According to r²SCAN+rVV10, MeCHO adsorbed on amorphous SiO2 with 4.1 OH per nm² (non-dissociative adsorption, θ = 0.69 nm⁻²) (remark: this method missed its lab check; one small patch, and a learned potential made the glass; the surface is metastable, as it has a lower form; at best metastable, as a reacted form is lower in r2SCAN+rVV10) has an E$_{ad}$ (negative values indicate attraction to the surface) of -0.98 eV.

At the rev-vdW-DF2//r²SCAN+rVV10 level, EtOH adsorbed on bare Si(100), with buckled dimers (p(2×2)) (coverage 0.85 per nm², intact) (remark: the same calculation in r2SCAN+rVV10 missed its lab check) shows an E$_{ad}$ (negative values indicate attraction to the surface) of -1.14 eV.

At the r²SCAN+rVV10 level, octafluorocyclobutane adsorbed on hydroxylated monoclinic HfO2(-111), with 2.3 terminal OH and 2.3 bridging OH per nm² (coverage 0.76 per nm², intact) (remark: not checked against measurements) shows an E$_{ad}$ (negative values indicate attraction to the surface) of -0.66 eV.

According to ωB97M-V//r²SCAN+rVV10, HI adsorbed on amorphous Al2O3 with 7.2 OH per nm² (coverage 0.90 per nm², intact) (remark: not checked against measurements; one small patch, and a learned potential made the glass; the surface is metastable, as it has a lower form; at best metastable, as a reacted form is lower in r2SCAN+rVV10) has an E$_{ad}$ (negative values indicate attraction to the surface) of -0.40 eV.